Computed values

| Formula | Case | Functional | Remark | Result |
|---|---|---|---|---|
| otherwise clean Ge(001)-(2×1) with the first atom dimerised to one Sb atom | reaction H* + H* → H2(g) (recombinative desorption) at neighbouring atoms of two dimers in one row (Ge-H and Ge-H), in-plane supercell area 2.56 nm² | HSE06-D3(BJ)//r2SCAN+rVV10 | not checked against measurements | reaction energy to the separated products 1.29 eV; reaction energy ΔE before by-product desorption, products adsorbed 1.20 eV; E$_{des}$ of the gaseous product 0.09 eV |
| dissociation of adsorbed CH$_{3}$NH$_{2}$ into adsorbed CH$_{2}$NH$_{2}$ and H on Rh(111) | - | rev-vdW-DF2 | not checked against measurements | reaction energy E$_{rxn}$, non-interacting separate adsorbates -0.10 eV |
| clean ruthenium (0001) surface | reaction F* + SiF3* → SiF4 (ligand's removal by a reducing agent's fragment; following SiF4 → SiF3* + F*; the grafted Si is bonded to three Ru of the surface), in-plane supercell area 1.01 nm² | rev-vdW-DF2//r2SCAN+rVV10 | not checked against measurements | reaction energy to the separated products 0.15 eV; reaction energy ΔE before by-product desorption, products adsorbed 0.19 eV; E$_{des}$ of the gaseous product -0.04 eV |
| reaction AlH(N(CH3)3)* → Al(N(CH3)3)* + H* on Al-terminated θ-CuAl2(001) | - | optB88-vdW//rev-vdW-DF2 | this method puts whole depositions too far uphill | reaction energy E$_{rxn}$, non-interacting separate adsorbates 0.13 eV |
| Al(CH$_{3}$CH(CH$_{2}$)CH$_{3}$)Br* → Al(CH$_{3}$CH(CH$_{2}$)CH$_{3}$)* + Br* on Al-terminated Al$_{3}$Ti(110) | - | rev-vdW-DF2 | this method puts whole depositions too far uphill | reaction energy E$_{rxn}$, non-interacting separate adsorbates 0.20 eV |
| dissociation of adsorbed cyclo[C(CH$_{2}$CH$_{3}$)(SiCl)CHCHCHCH] into adsorbed EtCp and SiCl on the Ni/Si-terminated (111) surface of NiSi | - | r2SCAN+rVV10//rev-vdW-DF2 | not checked against measurements; the surface itself rearranges | reaction energy E$_{rxn}$, non-interacting separate adsorbates -1.11 eV |
| H$_{2}$* dissociation to 2 H* on CO/Mo(110) at a coverage of 12.5 CO/nm² | slab cell with a surface area of 1.12 nm² | r2SCAN+rVV10//rev-vdW-DF2 | not checked against measurements | reaction energy E$_{rxn}$, non-interacting separate adsorbates -0.45 eV |
| Ti(NH$_{3}$)F$_{3}$* → Ti(NH$_{2}$)F$_{3}$* + H* on N/Ti-terminated TiN(100) | - | optB88-vdW//rev-vdW-DF2 | this method puts whole depositions too far uphill | reaction energy E$_{rxn}$, non-interacting separate adsorbates -0.78 eV |
| the reaction SiClI2* → SiClI* + I* on Co/Si-terminated CoSi(100) | - | RPBE//rev-vdW-DF2 | not checked against measurements | reaction energy E$_{rxn}$, non-interacting separate adsorbates 0.03 eV |
| amorphous HfO$_{2}$ with 6.7 OH per 100 Å² of surface | reaction MoO2Cl2 → MoO2Cl* + Cl* at a full inhibitor layer of trimethoxy(propyl)silane (bound by Si(nPr)(OMe)3 + H* → SiC5H13O2* + CH4O; 2.5 per nm²), in-plane cell area 1.19 nm² | r2SCAN+rVV10 | not checked against measurements; in the adsorbed product the ligand only bridges to the surface; one patch of a glass that a learned potential made | final-state energy with products adsorbed, relative to reactants at infinite separation -1.28 eV |
| hydrogenated amorphous silicon carbide (SiC:H) with 42% H (modelled as Si40C44H60) | reaction Si-CH3 + HCl → Si-Cl + CH4 of one molecule with one Si-CH3 bond, at one 1.89 Å bond picked for a low product, with the attacked Si bonded to 4 C, and the leaving C to 3 H and 1 Si at angles of 104°, 109° and 122° to the bond | r2SCAN+rVV10 | this method missed its lab check on reaction energies; the glass is a bond-switching model | energy change on reaction (starting from the free gas and the empty glass, by-product lost to the gas phase, negative if energetically favoured) -1.36 eV |
| W(110) (clean surface) | reaction Mo(C6H6)2 → C12H11Mo* + H* (by C-H scission) at a full inhibitor layer of aniline (bound by aniline → C6H6N* + ½ H2; 2.0 per nm²), less one molecule per cell,, in-plane cell area 1.48 nm² | r2SCAN+rVV10 | not checked against measurements; a structure isn't fully relaxed | final-state energy with products adsorbed, relative to reactants at infinite separation -4.99 eV |
| Si(100)-(2×1):H with one H on each dimer atom | etch step (*Si)SiH3 + H(g) → *Si• + SiH4(g) (H• breaking the last Si-Si back bond; once the site has reacted with 2 H2), 1.18 nm² slab cell | HSE06-D3(BJ)//r2SCAN+rVV10 with a CCSD(T) cluster correction | not checked against measurements | energy of the adsorbed product state with respect to the separated reactants -1.64 eV |
| SiO$_{2}$ (amorphous, Si:OH = 6:1, model formula Si$_{36}$O$_{75}$H$_{6}$) | reaction Si-OH + HF → Si-F + H2O of one molecule with one Si-OH bond, lowest among the bonds of this kind examined | PBE0-D3(BJ) on r2SCAN+rVV10 geometries | the same calculation in r2SCAN+rVV10 missed its lab check on reaction energies; the glass is a bond-switching model | energy change on reaction (starting from the free gas and the empty glass, by-product lost to the gas phase, negative if energetically favoured) -0.33 eV |
| dissociation of adsorbed CH$_{3}$CN into adsorbed CH$_{2}$CN and H on Ni(111) | - | r2SCAN+rVV10//rev-vdW-DF2 | not checked against measurements | reaction energy E$_{rxn}$, non-interacting separate adsorbates 0.33 eV |
| elementary step SiCl$_{2}$N(C(CH$_{3}$)(NCH$_{3}$))(CH$_{3}$)* → SiClN(C(CH$_{3}$)(NCH$_{3}$))(CH$_{3}$)* + Cl* on the nickel-terminated (100) surface of δ-Ni$_{2}$Si (lattice parameters b < a < c) | - | r2SCAN+rVV10//rev-vdW-DF2 | not checked against measurements | reaction energy E$_{rxn}$, non-interacting separate adsorbates -0.38 eV |
| Re(0001) with 1.0 Cl per nm² on its terrace | etch step *Re + *Cl → ReCl(g) (the Re is an adatom, and takes Cl from the terrace), 1.05 nm² cell | rev-vdW-DF2//r2SCAN+rVV10 | not checked against measurements; the open-shell product is less sure | reaction energy to the separated products 7.04 eV; desorption energy (E$_{des}$) of the gas-phase product 7.29 eV |
| Ti(CH$_{3}$)F$_{3}$* + H* → TiF$_{3}$* + CH$_{4}$* over the Al-terminated γ-TiAl (110) surface | - | optB88-vdW//rev-vdW-DF2 | this method puts whole depositions too far uphill | reaction energy E$_{rxn}$, non-interacting separate adsorbates 0.54 eV |
| Pt(111) (clean surface) | reaction Hacac → C5H7O2* + H* (by C-H scission, with further changes of bonds; Hacac = acetylacetone (enol)), in-plane cell area 1.07 nm² | optB88-vdW//r2SCAN+rVV10 | not checked against measurements; its electronic state is in doubt; other bonds change too | final-state energy with products adsorbed, relative to reactants at infinite separation -1.31 eV |
| bare Cu(100) | reaction MoF6 → MoF5* + F*, 1.01 nm² cell | RPBE//r2SCAN+rVV10 | not checked against measurements | final-state energy with products adsorbed, relative to reactants at infinite separation 0.73 eV |
| SiBrI$_{2}$(a) → SiBrI(a) + I(a) on the Si-terminated (10$\bar{1}$2) face of NbSi$_{2}$ | - | r2SCAN+rVV10//rev-vdW-DF2 | not checked against measurements | reaction energy E$_{rxn}$, non-interacting separate adsorbates -0.65 eV |
| elementary step Al(CH$_{3}$)$_{3}$F* + * → Al(CH$_{3}$)$_{2}$F* + CH$_{3}$* on Al-terminated Al$_{3}$Ta(110) | - | RPBE//rev-vdW-DF2 | this method puts whole depositions too far uphill | reaction energy E$_{rxn}$, non-interacting separate adsorbates -0.36 eV |
| amorphous SiO2 with 4.1 OH per nm² | reaction Ru(acac)2(CO)2 → Ru(acac)2(CO)* + CO (Ru(acac)2(CO)2 = bis(acetylacetonato)dicarbonylruthenium) at a full inhibitor layer of (dimethylamino)trimethylsilane (bound by SiMe3(NMe2) + H* → SiC3H9* + C2H7N; 2.8 per nm²), 1.45 nm² cell | HSE06-D3(BJ)//r2SCAN+rVV10 | not checked against measurements; one patch of a glass that a learned potential made; the separated products may be too high; the slab has a lower form | overall reaction energy, separated reactants to separated products 2.18 eV |
| cyclo[CH(SiCl$_{3}$)CHCHCHCH](ads) → Cp(ads) + SiCl$_{3}$(ads) on the Si-terminated (111) surface of C54-TiSi$_{2}$ | - | RPBE//rev-vdW-DF2 | not checked against measurements; the surface itself rearranges | reaction energy E$_{rxn}$, non-interacting separate adsorbates -0.40 eV |